Calculated properties

r2SCAN ΔSCF on HSE06 geometries predicts that an O atom (bonded to 3 Al at 1.75 to 1.88 Å; 4.2 Å from the defect's centre; 5.3 Å into the amorphous Al2O3 from the other interface) at interstitial H (charge +1; 5.1 Å into the amorphous Al2O3 from the interface) in a stack of amorphous Al2O3 film on amorphous SiO2 (remark: atoms' shifts narrowly missed their lab check; one small model of the interface; includes a wider rearrangement of the stack) has a ΔBE(O 1s) vs. the interior mean of defect-free amorphous Al2O3 of 0.95 eV.